Q: What does r²SCAN give for PbSb2O6-type strontium metaantimonate(10-11) (O termination above O and Sb, from the bulk band edges)?
A: The ionization potential is 7.91 eV.

Task: estimate the r²SCAN result for MgRuO4(110) (P2/c, no. 13) (2 O (out of 3 O) termination above O (out of 3 O) and O, from the bulk band edges).
Answer: ionization potential 6.31 eV

Task: estimate the r2SCAN+rVV10 result for In2GeSe4(201) (C2/m, no. 12) (Se termination above Se and In, from the bulk band edges).
Answer: ionization potential 5.03 eV

Q: What does HSE06 give for TcSbO2F8(10-1) (P21/c, no. 14) (O (out of OF2) termination above O, F (out of OF2), Tc (out of TcF), 2 F, F, 2 F, F (out of TcF), OF (out of OF2), Sb, O, Sb, 2 F (out of OF2) and TcF, from the bulk band edges)?
A: The ionization potential is 10.31 eV.

Q: What does HSE06 give for the (010) surface of OsBr4 (Pbca) (ending in half a plane of Br over half a plane of Br and Os, from the bulk band edges)?
A: The ionization potential is 6.62 eV.

Task: estimate the r²SCAN result for the (250) surface of Ba3Ti2O7 (Fmm2) (ending in BaO2 (out of Ba3Ti2O7) over BaTiO2 (out of Ba3Ti2O7), Ba2TiO5 (out of Ba3Ti2O7), Ba2Ti2O5 (out of Ba3Ti2O7) and Ba3Ti2O7, from the bulk band edges).
Answer: ionization potential 4.82 eV

Q: What does r²SCAN give for Sr2Ga2S5(001) (Pbca, no. 61) (Sr termination above S, from the bulk band edges)?
A: The ionization potential is 4.70 eV.

Q: What does HSE06 give for BiTiTaO6(0001) (P-31c, no. 163) (a half-occupied layer of Bi termination above 3 O, from the bulk band edges)?
A: The ionization potential is 5.31 eV.

Q: What does HSE06 give for BaCF(111) (C2/m, no. 12) (F termination above Ba, from the bulk band edges)?
A: The ionization potential is 5.59 eV.

Task: estimate the HSE06 result for Sc3AlO6(10-11) (R-3, no. 148) (a half-occupied layer of Sc termination above O and O, from the bulk band edges).
Answer: ionization potential 6.71 eV

Q: What does r²SCAN give for the (110) surface of Ca2Hf3O8 (C2/m) (ending in O over O and Ca, from the bulk band edges)?
A: The ionization potential is 6.63 eV.

Task: estimate the r²SCAN result for a (001)-oriented surface of usovite (Ba2CaMgAl2F14) (F termination above F and BaAlF, from the bulk band edges).
Answer: ionization potential 9.07 eV

Task: estimate the r2SCAN+rVV10 result for DyAl3Cl12(10-10) (P3112, no. 151) (2 Cl termination above 2 Cl (out of DyCl2), 2 Al, 2 Cl, 2 Cl, 2 Cl and Dy2Cl6, from the bulk band edges) (remark: 4f levels left out).
Answer: ionization potential 8.70 eV

Task: estimate the HSE06 result for RbK2PdF5(100) (P4/mbm, no. 127) (K termination above 2 F, from the bulk band edges).
Answer: ionization potential 6.75 eV

Task: estimate the r2SCAN+rVV10 result for BaMnSbF(102) (P4/nmm, no. 129) (MnF termination above Sb, from the bulk band edges).
Answer: ionization potential 3.67 eV

Task: estimate the r²SCAN result for Be2Sn2AsP3(11-1) (C2, no. 5) (P termination above Sn, from the bulk band edges).
Answer: ionization potential 5.31 eV